DFT results

Compound; Space group; Case; Functional; Electron affinity [eV]
Pb₃Sn₂SeTe₄(100) surface; I4/mmm; thickness t = 4.5 Å; GGA-PBEsol; 3.66